compound & symmetry & theory & average atomic basin volume of carbon from Bader analysis [Å3] & average atomic basin volume of hydrogen from Bader analysis [Å3] & average atomic basin volume of phosphorus from Bader analysis [Å3] & average atomic basin volume of oxygen from Bader analysis [Å3] \\
\hline
C4H12O6P2 & P-1, No. 2 & r²SCAN+rVV10 & 9.5 & 4.9 & 3.5 & 18.1 \\